Computed values

Crystal; Space group; Theory; Result
PaNS; P4/nmm, No. 129; r2SCAN; "density 9.36 g/cc; cohesive energy per atom 6.82 eV per atom"
C4H4O4Br2; C2/c, No. 15; r2SCAN+D4; "density 2.64 g/cc; formation energy with respect to competing phases 136 meV/atom"
MnFeGaSe4; I-4; r2SCAN; "density 4.77 g/cc; cohesive energy per atom 3.62 eV per atom"
Cs2PdGeCl6; Fm-3m, No. 225; r2SCAN+rVV10; "density 4.13 g/cc; formation energy with respect to competing phases 76 meV/atom; cohesive energy per atom 3.30 eV per atom"